DFT results

| compound | space group | case | theory | result |
|---|---|---|---|---|
| Bi₃SbTe₆ | Cm, #8 | - | PET-OMAD-S+D3(BJ) (machine-learned potential) | V/N 31 Å³/atom |
| ZrGeO4 | I-4m2 | (100) surface, 7.7 Å film | PBE | EA 3.9 eV |
| Mo₂W(10-10) surface | P-3m1, #164 | film thickness 15.4 Å | LDA | mean density of states in a window of roughly ±0.2 eV centred on E_F 0.636 states/eV per atom |
| Ni₂SrGe₂(101) surface | I4/mmm, #139 | film thickness 7.7 Å | PBE | mean density of states in a window of roughly ±0.2 eV centred on E_F 0.632 states/eV per atom |
| Ti₅Se₄ | I4/m, #87 | neutral Se self-interstitial, 27-atom supercell | r²SCAN+rVV10 | mean density of states in a window of roughly ±0.4 eV centred on E_F 0.679 states/eV per atom |
| Cu₂AgPd | P4/mmm, #123 | neutral Cu-site vacancy, 32-atom supercell | PBEsol | mean density of states in a window of roughly ±0.4 eV centred on E_F 0.326 states/eV per atom |
| ordered Mg₀.₆Zn₀.₄O | C2/m, #12 | - | rigid-ion Morse (force field) | V/N 9 Å³/atom |
| SiCO4 | P1 | - | PBEsol | unit-cell parameter a 4.418 angstrom; unit-cell edge length b 6.116 angstrom; unit-cell edge length c 6.178 angstrom |